DFT results

| crystal | space group | system | theory | (V − V0)/V0 [%] |
|---|---|---|---|---|
| ditantalum silicide (Ta2Si) | I4/mcm, #140 | at 16 GPa | DFT-PBEsol | -6.014 |